First-principles data

Calculations on a neutral C-on-Mo antisite in MoSiC2 (R3m) (28-atom cell) with LDA yield a N(E) within ~0.4 eV of EF of 0.418 states/eV per atom.
Calculations on a Cd dopant on an Al site in Al₂Ni (P3̄m1) (25% Cd substitution) with rSCAN yield a N(E) within ~0.4 eV of EF of 0.431 states/eV per atom.
Calculations on a neutral Se-site vacancy (next to 3 W) in WNbSe₄ (P6̄m2) (supercell size: 24 atoms) with r²SCAN (remark: doubtful) yield a N(E) within ~0.4 eV of EF of 0.458 states/eV per atom.
Calculations on NbScC₂ (R3̄m) (+1% biaxial epitaxial strain on (0001), i.e. {111} referred to the cubic parent cell) with GGA-PBE yield a N(E) within ~0.4 eV of EF of 0.175 states/eV per atom.
Calculations on a neutral Al-on-Cu antisite defect in Al₄CuRh (I422) (supercell size: 24 atoms) with r²SCAN yield a N(E) within ~0.4 eV of EF of 0.394 states/eV per atom.
Calculations on a Sb dopant on a Nb site in 3R-NbS₂ (25% Sb substitution) with rev-vdW-DF2 yield a N(E) within ~0.4 eV of EF of 0.459 states/eV per atom.
Calculations on a neutral C-on-B antisite (next to 5 B and 1 C) in B13C2 (R-3m) (30-atom cell) with LDA (remark: doubtful: the average over energy may be far from the value at the Fermi level itself, and can even change the other way) yield a N(E) within ~0.4 eV of EF of 0.141 states/eV per atom.
Calculations on a neutral In-site vacancy in In₂CuO₄ (I4₁/amd) (supercell size: 28 atoms) with GGA-PBEsol yield a N(E) within ~0.4 eV of EF of 0.574 states/eV per atom, a spin polarization near the Fermi level of -68.93 %, a cell spin magnetic moment of 7 μ_B and a max. atomic spin moment ms of 0.760 μ_B.
Calculations on a sheet of Ta2NbSnTe4Se4 with GGA-PBE yield a N(E) within ~0.4 eV of EF of 0.520 states/eV per atom.
Calculations on a Zr dopant on a Hf site in PdHf₂ (I4/mmm) (25% Zr substitution) with GGA-PBEsol yield a N(E) within ~0.4 eV of EF of 0.656 states/eV per atom.
With GGA-PBE, we obtain for a Zr dopant on a Hf site (site 1 of 2) in Ti₂Hf₃N₅ (R3̄m) (8.33% Zr substitution) a N(E) within ~0.4 eV of EF of 0.364 states/eV per atom.
With GGA-PBEsol, we obtain for a Sn dopant on a Bi site in BiIn (P4/nmm) (6.25% Sn substitution) a N(E) within ~0.4 eV of EF of 0.394 states/eV per atom.
Calculations on a neutral C-site vacancy in AlWZrC (P6̄m2) (supercell size: 32 atoms) with PW91 yield a N(E) within ~0.4 eV of EF of 0.572 states/eV per atom.
Calculations on a Ni dopant on a Si site (next to 3 Ge, 6 Si and 5 Ti) in Ti₂GeSi₃ (C222) (1/12 substitution) with GGA-PBEsol yield a N(E) within ~0.4 eV of EF of 0.532 states/eV per atom.
With GGA-PBE, we obtain for a neutral W-site vacancy (site 3 of 3) in W₂Ti (Cmmm) (supercell size: 36 atoms) a N(E) within ~0.4 eV of EF of 0.977 states/eV per atom.
Calculations on a neutral Cu-site vacancy in CuNi₂ (P3̄m1) (supercell size: 27 atoms) with GGA-PBE yield a N(E) within ~0.4 eV of EF of 1.266 states/eV per atom, a spin polarization near the Fermi level of -59.77 %, a cell spin magnetic moment of 9.697 μ_B and a max. atomic spin moment ms of 0.639 μ_B.
With r²SCAN, we obtain for a Ru dopant on a Ta site (site 2 of 2) in WTaN₂ (Pmm2) (1/6 substitution) a N(E) within ~0.4 eV of EF of 0.335 states/eV per atom.
Calculations on a neutral N-site vacancy (site 1 of 6) in Nb₂ZrHf₃N₆ (P3m1) (supercell size: 36 atoms) with GGA-PBE yield a N(E) within ~0.4 eV of EF of 0.345 states/eV per atom.
Calculations on TaNb3N4 (Pmm2) with GGA-PBEsol yield a N(E) within ~0.4 eV of EF of 0.197 states/eV per atom.
With LDA, we obtain for TiOBr (Pmmn) a N(E) within ~0.4 eV of EF of 0.539 states/eV per atom.
With optB88-vdW, we obtain for Mo substituting for V in Zr3VC4 (Pm-3m) (1 in 4) a N(E) within ~0.4 eV of EF of 0.402 states/eV per atom.
Calculations on a Sn dopant on a Bi site in Bi₂Sc₂Rb₂S (I4/mmm) (1/10 substitution) with GGA-PBE yield a N(E) within ~0.4 eV of EF of 0.259 states/eV per atom.
Calculations on a neutral Ta interstitial in TaWS₃Se (P3m1) (supercell size: 24 atoms) with PBE+D3(BJ) yield a N(E) within ~0.4 eV of EF of 0.315 states/eV per atom.
With GGA-PBE, we obtain for Li substituting for Au in Au (I4/mmm) (under +1.6% of biaxial strain in the (001) plane, 1 in 27) (remark: doubtful: the k-mesh, or the interpolation on it, may be too coarse) a N(E) within ~0.4 eV of EF of 0.265 states/eV per atom.